First-principles data

NH2/NH-terminated β-Si3N4(0001) (6.0 NH2 nm⁻², 6.0 NH nm⁻²), band of the Mo-N stretch of NH2 bonded to Mo (one mode per cell) at the reacting site after the step N-MoF5* + NH3 → N-MoF4(NH2)* + HF (earlier: MoF6 binds at N-H and loses F as HF; one surface proton had also moved), 1.5 nm² cell by rev-vdW-DF2 (remark: the product may have lower forms) → mean length of the stretching bonds 1.945 Å